Computed values

Q: What does HSE give for MnFe2Al [F-43m]?
A: The density of states within about 0.4 eV of the Fermi level is 0.409 states/eV per atom, the spin polarisation near the Fermi level is 14.92 % and the largest spin moment on one atom is 3.725 μB.

Q: What does r2SCAN+SOC give for Y2Ir3Ga [R-3m]?
A: The density of states within about 0.4 eV of the Fermi level is 0.660 states/eV per atom.

Task: estimate the HSE result for Ca8RhAg2 [C2/m].
Answer: density of states within about 0.4 eV of the Fermi level 0.649 states/eV per atom

Task: estimate the r2SCAN+D3(BJ)-ATM+SOC result for a Hf substitutional on Ru in B2 TiRu (1 in 16).
Answer: density of states within about 0.4 eV of the Fermi level 0.442 states/eV per atom